Calculated properties

HBr adsorbed on bare GaP(110), coverage 0.80 per nm², intact by ωB97M-V//r²SCAN+rVV10 (remark: the same calculation in r2SCAN+rVV10 missed its lab check; at best metastable, as a reacted form is lower in r2SCAN+rVV10) → binding energy to the surface (negative if bound) -0.44 eV
Ti(N(CH3)2)4 adsorbed on Si-terminated C54-TiSi2(111) precovered with 7.7 CH3 per nm², A = 1.82 nm² by RPBE//rev-vdW-DF2 (remark: the same calculation in rev-vdW-DF2 missed its lab check on clean surfaces; the surface itself rearranges) → ΔE_ads (negative for stable adsorption) 0.43 eV
EtOH on the clean NiO(100) surface, intact molecule, surface coverage 0.73 nm^-2 by RPBE-D3//r²SCAN+rVV10 (remark: not checked against measurements; no Hubbard U) → binding energy to the surface (negative if bound) -0.77 eV
IrF6 adsorbed on the mixed aluminum/iridium-terminated (110) face of IrAl already covered with 2.9 CH3CH(CH2)CH3 species per square nanometer, A = 1.02 nm² by RPBE//rev-vdW-DF2 (remark: the same calculation in rev-vdW-DF2 missed its lab check on clean surfaces) → ΔE_ads (negative for stable adsorption) -3.15 eV
TaF5 on CH3CH(CH2)CH3-covered, Al-terminated Al3Ta(110) (CH3CH(CH2)CH3 coverage 3.6 nm⁻²), A = 1.4 nm² by r²SCAN+rVV10//rev-vdW-DF2 (remark: the same calculation in rev-vdW-DF2 missed its lab check on clean surfaces; the layer rearranges into a higher form than its reference, and a lower one may exist; an adsorbed state may be short-lived) → ΔE_ads (negative for stable adsorption) -1.66 eV, change in adsorption energy relative to the clean surface (positive = weaker binding) 0.91 eV
acetylacetone (enol) adsorbed on α-cristobalite SiO2(101) with 4.9 Cl per nm², intact molecule, surface coverage 0.61 nm^-2 by r²SCAN+rVV10 (remark: not checked against measurements) → binding energy to the surface (negative if bound) -0.48 eV
atomic I adsorbed on Ni/Si-terminated NiSi(111) precovered with 1.9 (EtCp) per nm², A = 1.54 nm² by rev-vdW-DF2 (remark: this method missed its lab check on clean surfaces) → ΔE_ads (negative for stable adsorption) -2.89 eV
ZrCl4 on MgO(111) after fluorination, bearing 13.1 bridging F per square nanometre, intact molecule, surface coverage 1.09 nm^-2 by RPBE-D3//r²SCAN+rVV10 (remark: not checked against measurements) → binding energy to the surface (negative if bound) -0.47 eV
N2H4 adsorbed on Rh(111) precovered with 1.9 (EtCp) per nm², 1.57 nm² cell by rev-vdW-DF2 (remark: this method missed its lab check on clean surfaces) → ΔE_ads (negative for stable adsorption) -1.11 eV
acetic acid adsorbed on GaN(10-10), with one OH on each top Ga and one H on each top N, intact molecule, surface coverage 1.01 nm^-2 by r²SCAN+rVV10 (remark: not checked against measurements) → binding energy to the surface (negative if bound) -1.00 eV
MoF6 adsorbed on germanium (100)-(2×1) with one OH and one H on every dimer, the OH groups lined up on the same side of the row, intact molecule, surface coverage 0.78 nm^-2 by RPBE-D3//r²SCAN+rVV10 (remark: not checked against measurements; the gap nearly closes, so it's sensitive to the cell and method) → binding energy to the surface (negative if bound) -0.41 eV
CO2 adsorbed on bare β-Si3N4(0001), coverage 0.67 per nm², intact by RPBE-D3//r²SCAN+rVV10 (remark: not checked against measurements; the surface is metastable, as it has a lower form) → binding energy to the surface (negative if bound) -2.85 eV
CH3F on the mixed cobalt/silicon-terminated CoSi2 (110) surface by RPBE//rev-vdW-DF2 (remark: the same calculation in rev-vdW-DF2 missed its lab check) → ΔE_ads (negative for stable adsorption) 0.07 eV, formation energy relative to CH4(g), HF(g) and H2(g) 1.28 eV
WCl5 adsorbed on hydroxylated β-Ga2O3(010), with 5.8 terminal OH and 5.8 bridging OH per nm², coverage 0.73 per nm², intact by rev-vdW-DF2//r²SCAN+rVV10 (remark: not checked against measurements; a bond of the surface opens) → binding energy to the surface (negative if bound) -2.16 eV
clean monoclinic HfO2(001) substrate after B2H6 adsorption, intact molecule, surface coverage 0.95 nm^-2 by RPBE-D3//r²SCAN+rVV10 (remark: not checked against measurements; the surface is metastable, as it has a lower form; at best metastable, as a reacted form is lower in r2SCAN+rVV10; a bond of the surface opens) → binding energy to the surface (negative if bound) -0.55 eV
N2 on Cl-precovered Ru(0001) (5.9 Cl/nm²), A = 1.02 nm² by r²SCAN+rVV10//rev-vdW-DF2 (remark: the same calculation in rev-vdW-DF2 missed its lab check on clean surfaces) → ΔE_ads (negative for stable adsorption) -0.85 eV, change in adsorption energy relative to the clean surface (positive = weaker binding) -0.01 eV